| formula | space group | functional | E$_{form}$ [eV atom⁻¹] | observed |
|---|---|---|---|---|
| Na$_{2}$RuH$_{2}$F$_{8}$ | C2/m | r2SCAN | -2.27 | - |
| MgCuSi$_{2}$As$_{4}$ | I$\bar{4}$ | r2SCAN | -0.19 | - |
| rock-salt VC | Fm-3m | r2SCAN | -0.53 | formation enthalpy -100 kJ/mol (NaCl-type) |
| CaCuAgIn | F$\bar{4}$3m | r2SCAN | -0.21 | - |
| LiHgGaF$_{6}$ | P$\bar{3}$1c | r2SCAN | -2.55 | - |
| LaYAg$_{2}$Sn$_{2}$ | P3m1 | r2SCAN | -0.69 | - |
| SrTaS$_{3}$ | Pnma | r2SCAN | -1.64 | - |
| W$_{2}$CoIr | P4/mmm | r2SCAN | -0.05 | - |
| MnFePt$_{14}$ | Amm2 | r2SCAN | -0.15 | - |
| C$_{16}$H$_{16}$Br$_{2}$O$_{4}$S$_{2}$ | C2/c | r²SCAN+rVV10 | -0.15 | - |
| Cu2IrO6 | Pnnm | r2SCAN | -0.56 | - |
| CsRb3Tl2F6 | C2/m | r2SCAN | -2.51 | - |
| CaTi$_{2}$O$_{4}$ | Pnma | r²SCAN+U | -3.27 | - |
| Ag2InAsTe4 | I-4 | r²SCAN+rVV10 | -0.07 | - |
| YMgRu | P$\bar{6}$2m | r2SCAN | -0.19 | - |
| CaAuF$_{5}$ | P$\bar{1}$ | r2SCAN | -2.47 | - |
| HfTaCu$_{2}$Si$_{4}$ | P4mm | r2SCAN | -0.42 | - |
| La$_{6}$IrSb$_{2}$ | P$\bar{6}$2m | r²SCAN+rVV10 | -0.91 | - |
| Sc$_{2}$Ni$_{2}$Ge | C2/c | r2SCAN | -0.67 | - |
| C$_{20}$H$_{24}$Br$_{2}$N$_{8}$O$_{6}$S$_{2}$ | P$\bar{1}$ | r²SCAN+rVV10 | -0.27 | - |
| BaSrZnIn | F$\bar{4}$3m | r2SCAN | -0.34 | - |
| CoNi$_{3}$ | Pmmn | r2SCAN | 0.02 | - |
| HfZr$_{2}$Al | P4/mmm | r2SCAN | -0.28 | - |
| magnesium telluride | R$\bar{3}$m | r²SCAN+rVV10 | -0.94 | MgTe (wurtzite (B4), P63mc): formation enthalpy -208 kJ/mol (298 K) |
| PrAgAl2 | R-3m | r2SCAN | -0.45 | - |
| Ag6BiBr12 | R-3 | r²SCAN+rVV10 | -0.38 | - |
| ZnHfF6 | R-3 | r2SCAN | -3.51 | - |
| Y3RuPt2 | P4/mmm | r2SCAN | -0.99 | - |
| YPdPtIn | P$\bar{6}$m2 | r2SCAN | -0.98 | - |
| NiMnCl4 | P2/m | r²SCAN+U+rVV10 | -1.32 | - |
| GeAt2 | R-3m | r²SCAN+rVV10 | -0.17 | - |
| Hf2V3Co | R-3m | r2SCAN | -0.15 | - |